Compound & System & Method & Result \\
\hline
gaseous PtCl(CO)2 & name: dicarbonylchloroplatinum & ωB97M-V//ωB97X-D3(BJ) & Pt 5d contribution to the hole orbital after ionisation without geometry relaxation 40 %; Cl 3p contribution to the hole orbital after ionisation without geometry relaxation 18 %; C 2s contribution to the hole orbital after ionisation without geometry relaxation 18 %; C 2p contribution to the hole orbital after ionisation without geometry relaxation 9 %; Pt 6s contribution to the hole orbital after ionisation without geometry relaxation 5 %; contribution from outside the free atoms' occupied shells to the orbital emptied by vertical ionisation 6 % \\
gaseous Pt(PMe3) & name: (trimethylphosphine)platinum & ωB97M-V//ωB97X-D3(BJ) & Pt 5d contribution to the hole orbital after ionisation without geometry relaxation 47 %; Pt 6s contribution to the hole orbital after ionisation without geometry relaxation 40 %; P 3p contribution to the hole orbital after ionisation without geometry relaxation 10 %; root-mean-square radius of the orbital emptied on vertical ionisation 1.6 angstrom \\